Simulation summary

Q: What does r2SCAN meta-GGA give for AgPdF6 [Cc]?
A: The Pugh's ratio B/G is 2.69, the longitudinal speed of sound is 3.54 km s⁻¹, the speed of sound (transverse waves) is 1.77 km s⁻¹, the average sound speed v$_{avg}$ is 1.98 km s⁻¹, the Debye temperature is 250 K and the minimum lattice thermal conductivity is 0.71 W m⁻¹ K⁻¹.

Task: estimate the r2SCAN meta-GGA result for Zn$_{2}$RuY$_{8}$ [C2/m, monoclinic].
Answer: average QTAIM charge of Y 1.09 e, average QTAIM charge of Ru -3.66 e and average QTAIM charge of Zn -2.53 e